Computed values

In2GaAl2PAs4 (Cm) by PBEsol+D3(BJ) (remark: doubtful: it includes the strain energy of another functional's geometry) => energy of mixing from In3Al2PAs4 and Ga3Al2PAs4 in the Cm structure 6.009 meV/atom